Relaxed structures from a DFT study of W on B's site in Al7BN8 (Cm)

They can include metastable forms and reference structures, such as a clean host or a free molecule. Learned potentials proposed many of the starting structures, and made any amorphous part.

A periodic cell (Al42B5N48W, charge +3), relaxed in DD-RSH-CAM:
96
Lattice="9.7657 0 0.0055 4.8829 -9.1373 0.0027 -0.0177 0 -10.5579" pbc="T T T"
Al 4.998 -6.075 -10.553
Al 9.88 -3.065 -10.55
N 12.898 -6.099 -10.539
N 8.015 -3.041 -10.541
N 3.119 -0.001 -10.522
Al 5.007 -0.001 -10.55
Al 7.345 -7.588 -9.788
Al 2.462 -1.551 -9.791
N 10.373 -7.585 -9.664
Al 12.247 -7.59 -9.696
Al 2.48 -4.628 -9.657
Al 7.363 -4.511 -9.654
N 5.49 -1.554 -9.667
Al 7.364 -1.549 -9.699
N 5.485 -7.636 -9.634
N 10.369 -4.594 -9.625
N 5.486 -4.545 -9.628
N 10.368 -1.504 -9.632
N 7.982 -7.571 -7.892
Al 9.993 -7.555 -7.891
Al 4.844 -7.515 -7.915
Al 4.948 -4.59 -7.865
Al 9.831 -4.55 -7.862
N 3.099 -1.568 -7.895
Al 5.11 -1.584 -7.894
Al 9.727 -1.626 -7.913
N 12.733 -7.499 -7.806
N 3.036 -4.75 -7.8
N 7.919 -4.389 -7.797
N 7.849 -1.639 -7.809
N 5.539 -6.107 -6.997
N 10.593 -6.059 -6.991
B 12.214 -6.08 -6.979
Al 7.358 -5.946 -6.951
Al 2.476 -3.193 -6.954
N 5.71 -3.079 -6.995
B 7.331 -3.058 -6.981
N 10.422 -3.032 -6.994
N 0.715 -0.002 -7.018
W 2.574 -0.001 -7.011
N 5.435 -0.001 -6.989
Al 7.348 -0.001 -6.977
N 12.747 -6.096 -5.406
N 7.864 -3.043 -5.409
Al 4.873 -6.09 -5.271
N 8.009 -6.094 -5.254
N 3.126 -3.045 -5.257
Al 9.756 -3.05 -5.268
Al 9.895 -6.078 -5.239
Al 5.012 -3.061 -5.242
Al 0.031 -0.001 -5.151
N 3.04 -0.001 -5.208
Al 5.014 -0.001 -5.185
N 7.956 -0.001 -5.248
N 5.497 -7.596 -4.351
Al 2.496 -4.556 -4.353
N 5.5 -4.604 -4.36
Al 7.379 -4.583 -4.35
N 10.383 -4.535 -4.357
N 10.386 -7.613 -4.334
Al 12.26 -7.624 -4.338
N 5.503 -1.526 -4.337
Al 7.378 -1.515 -4.341
N 10.379 -1.543 -4.348
Al 7.357 -7.481 -4.24
Al 2.474 -1.658 -4.243
Al 4.953 -7.622 -2.552
Al 4.966 -4.56 -2.579
Al 9.849 -4.58 -2.577
Al 4.976 -1.547 -2.553
N 12.811 -7.745 -2.514
Al 9.859 -7.593 -2.55
N 7.938 -7.47 -2.472
N 7.929 -4.697 -2.524
N 3.047 -4.441 -2.526
N 3.055 -1.669 -2.475
Al 9.836 -1.517 -2.549
N 7.928 -1.394 -2.517
N 5.722 -6.089 -1.737
B 7.348 -6.058 -1.715
N 10.443 -6.08 -1.712
Al 12.276 -6.088 -1.703
B 2.465 -3.081 -1.718
N 5.56 -3.058 -1.715
Al 7.394 -3.051 -1.706
N 10.605 -3.05 -1.734
N 0.676 0 -1.715
Al 2.51 -0.001 -1.708
N 5.716 0 -1.739
B 7.346 -0.001 -1.73
N 7.874 -6.05 -0.144
N 2.992 -3.09 -0.146
N 7.874 -0.001 -0.137
Al 9.774 -6.072 -0.013
Al 4.892 -3.067 -0.016
Al 9.762 -0.001 -0.008

A periodic cell (Al42B5N48W, charge +2, net moment 1 μB), relaxed in DD-RSH-CAM with forces of up to 0.20 eV/Å left:
96
Lattice="9.7657 0 0.0055 4.8829 -9.1373 0.0027 -0.0177 0 -10.5579" pbc="T T T"
Al 4.996 -6.079 -10.546
N 12.896 -6.095 -10.54
Al 9.881 -3.059 -10.543
N 8.015 -3.043 -10.543
N 3.117 -0.002 -10.522
Al 5.005 -0.002 -10.547
Al 7.344 -7.586 -9.768
Al 2.465 -1.554 -9.759
N 10.388 -7.585 -9.673
Al 12.257 -7.59 -9.688
Al 2.481 -4.625 -9.655
Al 7.364 -4.513 -9.653
N 5.506 -1.554 -9.675
Al 7.374 -1.55 -9.69
N 5.477 -7.635 -9.631
N 10.368 -4.595 -9.626
N 5.486 -4.544 -9.629
N 10.363 -1.503 -9.628
N 8.007 -7.521 -7.952
Al 4.868 -7.558 -7.881
Al 9.956 -7.54 -7.904
Al 4.948 -4.596 -7.862
Al 9.832 -4.541 -7.859
N 3.134 -1.616 -7.942
Al 5.071 -1.598 -7.906
Al 9.755 -1.577 -7.878
N 12.734 -7.501 -7.804
N 3.035 -4.754 -7.799
N 7.919 -4.385 -7.797
N 7.851 -1.636 -7.806
N 5.574 -9.135 -7.003
W 7.541 -9.125 -6.981
N 10.273 -9.136 -6.985
N 5.542 -6.106 -6.997
N 10.597 -6.058 -6.994
B 12.214 -6.081 -6.987
Al 7.368 -5.968 -6.977
Al 2.486 -3.165 -6.98
N 5.716 -3.08 -6.997
B 7.332 -3.056 -6.989
N 10.425 -3.03 -6.994
Al 7.33 0 -6.978
N 12.75 -6.096 -5.405
N 7.867 -3.046 -5.408
Al 4.877 -6.093 -5.275
N 8.006 -6.104 -5.261
N 3.123 -3.041 -5.262
Al 9.759 -3.047 -5.272
Al 9.893 -6.081 -5.245
Al 5.01 -3.059 -5.248
Al 0.039 0 -5.193
Al 4.989 -0.002 -5.169
N 7.946 -0.001 -5.248
N 3.026 -0.011 -5.127
Al 2.496 -4.554 -4.364
N 5.499 -4.603 -4.362
Al 7.379 -4.588 -4.362
N 10.381 -4.537 -4.359
N 5.487 -7.596 -4.346
N 10.389 -7.61 -4.331
Al 12.263 -7.625 -4.341
N 5.507 -1.53 -4.334
Al 7.381 -1.515 -4.343
N 10.365 -1.544 -4.343
Al 7.353 -7.497 -4.241
Al 2.466 -1.65 -4.243
Al 4.951 -7.625 -2.554
Al 4.965 -4.563 -2.582
Al 9.848 -4.576 -2.579
Al 4.972 -1.55 -2.553
Al 9.833 -1.516 -2.551
N 12.807 -7.745 -2.512
Al 9.855 -7.59 -2.55
N 7.934 -7.465 -2.468
N 7.928 -4.696 -2.531
N 3.045 -4.444 -2.532
N 3.05 -1.677 -2.47
N 7.925 -1.394 -2.514
N 5.718 -6.089 -1.735
B 7.35 -6.063 -1.712
N 10.442 -6.077 -1.714
Al 12.275 -6.087 -1.703
B 2.468 -3.076 -1.713
N 5.559 -3.062 -1.716
Al 7.393 -3.052 -1.706
N 10.601 -3.05 -1.731
N 0.675 -0.001 -1.714
Al 2.509 -0.003 -1.7
N 5.712 -0.001 -1.74
B 7.345 -0.001 -1.725
N 7.872 -6.05 -0.152
N 2.99 -3.089 -0.151
N 7.878 -0.001 -0.139
Al 9.774 -6.075 -0.013
Al 4.891 -3.064 -0.015
Al 0.002 -0.001 -0.007

A periodic cell (Al42B5N48W, charge +1, net moment 2 μB), relaxed in DD-RSH-CAM:
96
Lattice="9.7657 0 0.0055 4.8829 -9.1373 0.0027 -0.0177 0 -10.5579" pbc="T T T"
Al 4.997 -6.081 -10.543
N 12.896 -6.094 -10.54
Al 9.88 -3.058 -10.54
N 8.013 -3.045 -10.542
N 3.115 -0.001 -10.51
Al 5.005 -0.001 -10.544
Al 7.35 -7.574 -9.743
N 10.398 -7.585 -9.68
Al 12.263 -7.589 -9.68
Al 2.48 -4.625 -9.65
Al 2.467 -1.565 -9.746
N 5.515 -1.554 -9.683
Al 7.379 -1.55 -9.683
N 5.478 -7.631 -9.633
N 10.366 -4.597 -9.625
N 5.483 -4.542 -9.628
Al 7.363 -4.515 -9.647
N 10.361 -1.508 -9.631
N 8.028 -7.435 -7.97
N 3.145 -1.704 -7.973
Al 4.882 -7.59 -7.867
Al 9.934 -7.528 -7.912
Al 4.941 -4.601 -7.858
Al 9.824 -4.54 -7.855
Al 5.051 -1.612 -7.914
Al 9.765 -1.55 -7.865
N 12.73 -7.503 -7.801
N 3.029 -4.767 -7.797
N 7.912 -4.373 -7.794
N 7.846 -1.635 -7.804
N 5.534 -6.107 -6.997
N 10.599 -6.057 -6.994
B 12.213 -6.087 -6.993
Al 7.364 -5.97 -6.982
Al 2.481 -3.169 -6.985
N 5.717 -3.082 -6.997
B 7.331 -3.05 -6.995
N 10.417 -3.033 -6.995
N 0.651 -0.002 -7.009
W 2.741 0 -7.028
N 5.356 -0.001 -6.992
Al 7.315 -0.001 -6.974
N 12.751 -6.094 -5.402
N 7.869 -3.044 -5.405
Al 4.878 -6.096 -5.276
N 8.002 -6.104 -5.258
N 3.119 -3.036 -5.26
Al 9.761 -3.043 -5.273
Al 9.889 -6.085 -5.247
Al 5.007 -3.055 -5.25
Al 0.055 -0.001 -5.229
Al 4.953 -0.001 -5.154
N 7.943 -0.001 -5.246
N 3.06 -0.001 -5.065
N 5.498 -4.601 -4.363
Al 7.378 -4.591 -4.365
Al 2.496 -4.548 -4.368
N 10.381 -4.538 -4.36
N 5.478 -7.596 -4.345
N 10.399 -7.605 -4.328
Al 12.266 -7.628 -4.342
Al 7.353 -7.527 -4.254
Al 2.47 -1.612 -4.257
N 5.517 -1.534 -4.331
Al 7.384 -1.511 -4.345
N 10.361 -1.543 -4.342
Al 4.953 -7.627 -2.559
Al 9.853 -7.588 -2.554
Al 4.964 -4.565 -2.584
Al 9.847 -4.575 -2.582
Al 4.97 -1.551 -2.557
Al 9.836 -1.513 -2.556
N 12.808 -7.747 -2.506
N 7.931 -7.456 -2.463
N 7.928 -4.69 -2.532
N 3.046 -4.449 -2.535
N 3.048 -1.683 -2.466
N 7.926 -1.392 -2.509
N 5.714 -6.088 -1.734
B 7.353 -6.068 -1.711
N 10.441 -6.075 -1.714
Al 12.276 -6.088 -1.703
B 2.47 -3.072 -1.714
N 5.558 -3.063 -1.717
Al 7.393 -3.051 -1.706
N 10.598 -3.05 -1.731
N 0.678 -0.001 -1.713
Al 2.512 -0.001 -1.695
N 5.71 0 -1.74
B 7.349 -0.001 -1.722
N 7.871 -6.046 -0.157
N 2.988 -3.094 -0.159
N 7.884 -0.001 -0.136
Al 9.772 -6.078 -0.012
Al 4.889 -3.062 -0.015
Al 0.011 -0.001 -0.002

A periodic cell (Al42B5N48W, net moment 3 μB), relaxed in DD-RSH-CAM:
96
Lattice="9.7657 0 0.0055 4.8829 -9.1373 0.0027 -0.0177 0 -10.5579" pbc="T T T"
Al 5.008 -6.082 -10.54
N 12.903 -6.089 -10.538
N 8.018 -3.051 -10.541
Al 9.888 -3.061 -10.54
N 3.138 -0.001 -10.545
Al 5.015 0 -10.548
Al 7.366 -7.609 -9.699
N 10.416 -7.588 -9.683
Al 12.273 -7.588 -9.677
Al 2.484 -4.614 -9.651
N 5.533 -1.551 -9.69
Al 7.389 -1.551 -9.683
Al 2.477 -1.536 -9.72
N 5.477 -7.63 -9.633
N 10.366 -4.602 -9.624
N 5.483 -4.537 -9.627
Al 7.367 -4.524 -9.644
N 10.356 -1.512 -9.635
N 8.068 -7.354 -7.995
N 3.181 -1.798 -8.02
Al 4.888 -7.599 -7.862
Al 9.926 -7.527 -7.913
Al 4.945 -4.602 -7.855
Al 9.825 -4.544 -7.851
Al 5.047 -1.619 -7.922
Al 9.764 -1.549 -7.867
N 12.734 -7.504 -7.799
N 3.034 -4.785 -7.796
N 7.914 -4.362 -7.787
N 7.846 -1.639 -7.805
W 2.701 -0.024 -7.096
N 5.541 -6.108 -6.996
N 10.612 -6.058 -6.992
B 12.219 -6.091 -6.997
Al 7.379 -5.976 -6.98
Al 2.494 -3.179 -6.994
N 5.726 -3.084 -6.996
B 7.334 -3.053 -7
N 10.424 -3.034 -6.996
N 0.602 -0.011 -6.998
N 5.363 -0.006 -6.997
Al 7.317 -0.003 -6.971
N 12.759 -6.094 -5.397
N 7.875 -3.039 -5.4
Al 4.885 -6.095 -5.275
N 3.119 -3.036 -5.26
Al 5.006 -3.049 -5.253
Al 9.767 -3.041 -5.273
Al 4.941 -9.135 -5.219
Al 9.8 -9.133 -5.157
N 8.007 -6.089 -5.248
Al 9.891 -6.085 -5.249
N 7.943 0.001 -5.24
N 7.943 -9.125 -4.999
N 5.501 -4.594 -4.362
Al 7.382 -4.585 -4.362
Al 2.501 -4.546 -4.368
N 10.386 -4.538 -4.359
N 5.476 -7.589 -4.339
N 10.405 -7.602 -4.331
Al 12.268 -7.627 -4.343
Al 7.361 -7.534 -4.262
Al 2.48 -1.591 -4.263
N 5.518 -1.53 -4.335
Al 7.382 -1.508 -4.345
N 10.362 -1.545 -4.34
Al 4.958 -7.623 -2.558
Al 9.847 -7.585 -2.56
Al 4.965 -4.563 -2.583
Al 9.848 -4.574 -2.582
Al 4.965 -1.549 -2.563
Al 9.842 -1.513 -2.557
N 12.812 -7.746 -2.504
N 7.927 -7.434 -2.461
N 7.932 -4.679 -2.531
N 3.049 -4.456 -2.537
N 3.046 -1.694 -2.468
N 7.93 -1.39 -2.507
Al 7.404 -9.133 -1.708
N 10.599 -9.136 -1.744
B 12.236 -9.136 -1.721
N 5.714 -6.084 -1.733
B 7.358 -6.075 -1.702
N 10.442 -6.076 -1.712
Al 12.278 -6.088 -1.699
B 2.475 -3.066 -1.71
N 5.558 -3.059 -1.717
N 10.597 -3.052 -1.733
Al 7.394 -3.048 -1.703
N 0.682 0.001 -1.716
N 7.865 -6.055 -0.156
N 2.982 -3.086 -0.171
N 7.894 -0.001 -0.139
Al 9.765 -6.088 -0.007
Al 4.882 -3.053 -0.012
Al 0.02 0 -0.001

A periodic cell (Al42B5N48W, charge -2, net moment 3 μB), relaxed in DD-RSH-CAM with forces of up to 0.13 eV/Å left:
96
Lattice="9.7657 0 0.0055 4.8829 -9.1373 0.0027 -0.0177 0 -10.5579" pbc="T T T"
Al 4.89 -9.136 -10.554
Al 9.891 -9.129 -10.546
Al 5 -6.085 -10.535
N 12.892 -6.078 -10.522
Al 9.886 -3.059 -10.546
N 3.135 -0.005 -10.548
Al 7.371 -7.618 -9.661
N 10.411 -7.585 -9.674
Al 12.266 -7.576 -9.653
Al 7.369 -4.527 -9.666
Al 2.489 -1.537 -9.7
N 5.546 -1.543 -9.706
Al 7.399 -1.547 -9.711
N 5.474 -7.627 -9.627
Al 2.489 -4.597 -9.63
N 10.369 -4.595 -9.62
N 5.478 -4.536 -9.632
N 10.36 -1.517 -9.637
N 3.223 -1.911 -8.061
N 8.077 -7.276 -7.993
Al 4.884 -7.588 -7.855
Al 9.9 -7.524 -7.902
Al 4.93 -4.586 -7.854
Al 5.047 -1.63 -7.936
Al 9.763 -1.551 -7.86
N 12.728 -7.498 -7.784
N 3.022 -4.798 -7.772
Al 9.815 -4.548 -7.847
N 7.907 -4.353 -7.821
N 7.844 -1.627 -7.844
W 2.681 -0.064 -7.115
N 5.414 -9.136 -7.015
N 5.537 -6.09 -6.995
N 10.613 -6.062 -6.983
B 12.221 -6.096 -6.993
Al 7.381 -5.959 -6.968
Al 2.492 -3.156 -6.97
N 5.729 -3.084 -7.011
B 7.343 -3.052 -7.036
N 10.416 -3.045 -6.984
N 5.368 -0.013 -7.002
Al 7.327 -0.015 -6.963
N 7.869 -3.032 -5.52
N 12.774 -6.103 -5.382
Al 4.901 -6.089 -5.269
Al 5.033 -3.05 -5.255
Al 4.947 -9.135 -5.234
Al 9.893 -6.082 -5.242
N 8.013 -6.049 -5.227
N 3.146 -3.061 -5.241
Al 9.744 -3.037 -5.25
Al 4.93 -0.002 -5.152
N 7.941 -0.021 -5.22
N 7.994 -9.112 -4.921
Al 2.511 -4.554 -4.355
N 5.523 -4.593 -4.356
N 10.401 -4.544 -4.356
N 5.483 -7.589 -4.338
N 10.418 -7.597 -4.325
Al 12.276 -7.637 -4.334
Al 7.378 -7.527 -4.27
Al 7.424 -4.513 -4.318
Al 2.498 -1.577 -4.298
Al 7.426 -1.573 -4.304
N 5.547 -1.538 -4.332
N 10.376 -1.531 -4.347
Al 4.958 -7.631 -2.556
Al 9.838 -7.575 -2.558
Al 4.988 -4.567 -2.58
Al 9.807 -4.548 -2.587
Al 4.978 -1.544 -2.568
Al 9.809 -1.537 -2.573
N 12.813 -7.705 -2.495
N 7.922 -7.461 -2.452
N 7.904 -4.808 -2.462
N 3.066 -4.457 -2.529
N 3.053 -1.71 -2.471
N 7.909 -1.258 -2.439
Al 7.437 -3.046 -1.801
N 10.587 -9.112 -1.736
B 12.242 -9.099 -1.708
N 5.696 -6.104 -1.72
B 7.369 -6.108 -1.689
N 10.435 -6.059 -1.709
Al 12.272 -6.067 -1.691
B 2.49 -3.059 -1.709
N 5.579 -3.057 -1.723
N 10.615 -3.052 -1.725
N 0.68 -0.015 -1.719
Al 2.52 -0.016 -1.719
N 2.993 -3.084 -0.176
N 12.782 -9.104 -0.108
N 7.86 -6.081 -0.136
Al 9.758 -6.085 0
N 8.035 -3.051 -0.027
Al 4.894 -3.045 -0.021

A periodic cell (Al42B5N48W, charge -4, net moment 3 μB), relaxed in DD-RSH-CAM with forces of up to 0.11 eV/Å left:
96
Lattice="9.7657 0 0.0055 4.8829 -9.1373 0.0027 -0.0177 0 -10.5579" pbc="T T T"
Al 9.878 -9.123 -10.538
Al 4.988 -6.089 -10.531
N 12.877 -6.065 -10.511
N 10.417 -7.58 -9.67
Al 7.365 -4.538 -9.696
Al 2.477 -1.501 -9.668
N 5.556 -1.54 -9.721
Al 7.409 -1.546 -9.74
N 10.346 -1.526 -9.65
Al 7.36 -7.678 -9.595
N 5.457 -7.627 -9.627
Al 12.271 -7.567 -9.631
Al 2.486 -4.575 -9.622
N 10.366 -4.596 -9.622
N 5.471 -4.533 -9.641
N 3.243 -1.99 -8.081
N 8.098 -7.223 -7.963
Al 5.038 -1.617 -7.953
Al 9.899 -7.534 -7.899
Al 4.926 -4.578 -7.859
N 7.905 -4.349 -7.859
N 7.861 -1.621 -7.882
Al 9.79 -1.533 -7.858
Al 4.91 -7.61 -7.843
N 12.742 -7.494 -7.768
N 3.021 -4.807 -7.766
Al 9.81 -4.551 -7.847
W 2.848 -0.073 -7.183
B 7.352 -3.042 -7.077
N 5.536 -6.082 -6.993
N 10.621 -6.066 -6.981
B 12.228 -6.102 -6.988
Al 2.485 -3.164 -6.956
N 5.728 -3.078 -7.037
N 10.411 -3.05 -6.979
N 0.565 -0.002 -7.014
N 5.409 -0.012 -7.002
Al 7.347 -0.032 -6.957
Al 7.38 -5.926 -6.948
N 7.856 -3.024 -5.615
N 12.778 -6.109 -5.374
Al 4.907 -6.08 -5.263
Al 5.044 -3.041 -5.267
Al 9.885 -6.084 -5.242
N 8.008 -6.012 -5.202
N 3.149 -3.068 -5.234
Al 9.711 -3.039 -5.234
Al 0.095 -0.003 -5.25
Al 4.891 -0.011 -5.171
N 7.959 -0.044 -5.207
N 7.976 -9.1 -4.853
N 5.527 -4.582 -4.356
N 10.41 -4.555 -4.357
Al 12.274 -7.658 -4.335
N 5.474 -7.581 -4.334
N 10.414 -7.603 -4.333
Al 7.369 -7.507 -4.258
Al 2.513 -4.558 -4.346
Al 7.453 -4.427 -4.264
Al 2.493 -1.574 -4.3
Al 7.452 -1.64 -4.27
N 5.551 -1.533 -4.34
N 10.381 -1.534 -4.35
Al 4.941 -7.64 -2.555
Al 9.822 -7.568 -2.563
Al 5.003 -4.571 -2.578
Al 9.751 -4.523 -2.598
Al 9.756 -1.566 -2.588
Al 4.989 -1.539 -2.575
N 12.8 -7.67 -2.491
N 3.074 -4.457 -2.524
N 3.058 -1.725 -2.472
N 7.912 -7.483 -2.438
N 7.868 -4.9 -2.402
N 7.878 -1.171 -2.401
Al 7.466 -3.047 -1.901
N 10.571 -9.09 -1.728
B 12.231 -9.062 -1.697
N 5.672 -6.126 -1.708
B 7.368 -6.15 -1.661
N 10.418 -6.046 -1.71
Al 12.257 -6.047 -1.685
B 2.493 -3.053 -1.705
N 5.586 -3.054 -1.731
N 10.627 -3.056 -1.724
N 0.664 -0.031 -1.729
Al 2.507 -0.037 -1.74
N 2.993 -3.07 -0.173
N 12.781 -9.077 -0.094
N 7.846 -6.127 -0.102
N 8.03 -3.059 -0.065
Al 9.742 -6.091 0.003
Al 9.896 -3.063 -0.001
Al 4.894 -3.036 -0.032
Al 0.02 -0.001 -0.002
N 3.15 -0.011 -0.021

A periodic cell (Al42B5N48W, charge -5, net moment 4 μB), relaxed in DD-RSH-CAM with forces of up to 0.16 eV/Å left:
96
Lattice="9.7657 0 0.0055 4.8829 -9.1373 0.0027 -0.0177 0 -10.5579" pbc="T T T"
N 8.025 -9.124 -10.538
Al 14.581 -9.131 -10.52
Al 5.011 -6.088 -10.55
N 7.991 -3.012 -10.492
Al 9.861 -3.038 -10.52
Al 7.391 -7.591 -9.687
N 10.45 -7.608 -9.707
Al 2.503 -4.639 -9.683
N 5.542 -1.556 -9.676
Al 12.339 -7.755 -9.639
N 5.506 -7.607 -9.634
N 10.371 -4.597 -9.632
N 5.49 -4.547 -9.613
Al 7.38 -4.514 -9.611
Al 2.496 -1.512 -9.65
N 10.377 -1.514 -9.628
Al 7.439 -1.396 -9.569
N 8.128 -7.252 -8.044
N 3.22 -1.837 -7.986
Al 4.814 -7.611 -7.878
Al 9.973 -7.503 -7.93
Al 5.061 -1.625 -7.9
Al 9.697 -1.508 -7.873
N 3.021 -4.713 -7.827
Al 4.923 -4.611 -7.835
Al 9.806 -4.535 -7.848
N 7.9 -4.414 -7.752
N 12.685 -7.295 -7.749
N 7.813 -1.843 -7.67
Al 12.298 -9.124 -7.178
W 7.589 -9.082 -7.096
N 5.446 -9.134 -7.002
N 10.259 -9.127 -7.018
N 5.516 -6.118 -6.967
Al 7.362 -6.028 -6.95
N 10.581 -6.009 -6.997
B 12.233 -6.021 -7.016
Al 2.495 -3.14 -6.966
N 5.71 -3.122 -6.965
B 7.345 -3.116 -6.961
N 10.413 -3.02 -6.996
N 12.728 -6.038 -5.515
N 7.898 -3.089 -5.35
N 12.816 -9.116 -5.307
Al 9.786 -3.046 -5.263
Al 4.933 -9.133 -5.245
Al 9.842 -9.133 -5.178
Al 4.833 -6.094 -5.205
N 8.022 -6.085 -5.214
Al 9.909 -6.069 -5.25
N 3.117 -3.079 -5.209
Al 4.998 -3.07 -5.239
N 3.137 -0.021 -4.906
N 5.509 -7.619 -4.355
N 10.43 -7.59 -4.355
Al 12.317 -7.553 -4.355
N 5.532 -1.546 -4.35
Al 7.393 -1.51 -4.404
Al 7.383 -7.568 -4.274
Al 2.562 -4.634 -4.262
N 5.536 -4.582 -4.349
Al 7.397 -4.593 -4.309
N 10.409 -4.536 -4.337
Al 2.488 -1.596 -4.261
N 10.363 -1.538 -4.334
Al 9.886 -7.601 -2.579
Al 4.843 -7.516 -2.6
Al 4.84 -4.683 -2.598
Al 9.898 -4.558 -2.556
Al 4.932 -1.587 -2.577
N 7.913 -1.492 -2.584
Al 9.81 -1.471 -2.55
N 12.725 -7.97 -2.531
N 7.964 -7.419 -2.456
N 7.976 -4.683 -2.492
N 2.958 -4.222 -2.41
N 3.015 -1.632 -2.442
Al 12.394 -6.117 -1.874
N 5.651 -0.056 -1.782
B 7.344 -0.082 -1.807
N 5.531 -9.076 -1.715
Al 7.376 -9.084 -1.7
N 5.811 -6.082 -1.693
B 7.405 -6.065 -1.677
N 10.501 -6.086 -1.736
N 5.531 -3.112 -1.73
Al 7.377 -3.066 -1.68
B 2.465 -2.981 -1.668
N 10.547 -2.993 -1.699
N 7.849 -0.071 -0.355
N 7.928 -6.041 -0.146
N 2.986 -3.04 -0.115
Al 9.831 -6.103 -0.023
N 12.928 -6.144 -0.028
Al 4.894 -3.051 -0.006
Al 5.051 -0.019 -0.003

A periodic cell (Al42B5N48W, charge -1), relaxed in DD-RSH-CAM:
96
Lattice="9.7657 0 0.0055 4.8829 -9.1373 0.0027 -0.0177 0 -10.5579" pbc="T T T"
Al -0.005 -0.001 -10.554
Al 4.989 -6.079 -10.538
N 12.888 -6.087 -10.539
N 8.005 -3.052 -10.542
Al 9.872 -3.06 -10.536
N 3.109 -0.001 -10.515
Al 5.001 -0.001 -10.53
Al 7.343 -7.573 -9.72
N 10.414 -7.589 -9.681
Al 12.27 -7.587 -9.659
Al 2.461 -1.567 -9.724
Al 7.387 -1.551 -9.662
N 5.532 -1.549 -9.684
N 5.468 -7.626 -9.642
Al 2.475 -4.615 -9.641
N 10.358 -4.601 -9.627
N 5.475 -4.538 -9.629
Al 7.358 -4.523 -9.638
N 10.352 -1.513 -9.64
N 8.051 -7.325 -8.037
N 3.172 -1.817 -8.043
Al 9.892 -7.551 -7.902
Al 4.934 -4.583 -7.852
Al 5.01 -1.588 -7.905
Al 4.923 -7.617 -7.845
N 12.762 -7.491 -7.802
N 3.024 -4.778 -7.794
Al 9.817 -4.556 -7.849
N 7.907 -4.362 -7.791
N 7.878 -1.648 -7.804
Al 9.807 -1.524 -7.843
N 5.528 -6.09 -6.996
N 10.61 -6.07 -6.997
B 12.218 -6.099 -7.006
Al 7.361 -5.982 -6.998
Al 2.478 -3.157 -7.002
N 5.727 -3.07 -7.001
B 7.336 -3.039 -7.009
N 10.411 -3.049 -6.994
N 0.642 -0.002 -7.003
W 2.968 -0.002 -7.019
N 5.467 0 -7.014
Al 7.348 -0.001 -6.973
N 12.752 -6.096 -5.394
N 7.87 -3.043 -5.397
Al 4.874 -6.094 -5.28
N 7.991 -6.1 -5.256
Al 9.88 -6.108 -5.261
N 3.108 -3.039 -5.26
Al 4.997 -3.031 -5.264
Al 9.757 -3.046 -5.277
Al 0.098 -0.001 -5.255
Al 4.88 -0.002 -5.203
N 7.971 -0.001 -5.234
N 3.042 -0.001 -4.919
Al 12.263 -7.639 -4.352
Al 2.486 -4.552 -4.378
N 5.488 -4.587 -4.367
Al 7.369 -4.587 -4.375
N 10.371 -4.552 -4.364
Al 7.381 -1.501 -4.355
N 5.461 -7.58 -4.334
N 10.402 -7.615 -4.336
Al 7.34 -7.538 -4.253
Al 2.457 -1.601 -4.256
N 10.345 -1.559 -4.331
N 5.521 -1.525 -4.339
Al 4.943 -7.624 -2.561
Al 9.841 -7.593 -2.571
Al 4.955 -4.561 -2.59
Al 9.838 -4.579 -2.587
Al 4.959 -1.546 -2.574
Al 9.827 -1.515 -2.558
N 12.799 -7.749 -2.499
N 7.918 -7.436 -2.451
N 7.92 -4.679 -2.538
N 3.038 -4.459 -2.541
N 3.036 -1.702 -2.454
N 7.918 -1.39 -2.502
N 5.701 -6.082 -1.732
B 7.352 -6.071 -1.705
N 10.43 -6.08 -1.714
Al 12.264 -6.092 -1.701
B 2.469 -3.068 -1.708
N 5.546 -3.059 -1.717
N 10.584 -3.057 -1.73
Al 7.381 -3.046 -1.704
N 0.671 0 -1.716
Al 2.509 -0.001 -1.701
N 5.699 0 -1.737
B 7.341 -0.001 -1.714
N 7.862 -6.043 -0.169
N 2.979 -3.097 -0.172
N 7.889 -0.001 -0.133
Al 9.764 -6.093 -0.001
Al 4.882 -3.046 -0.004
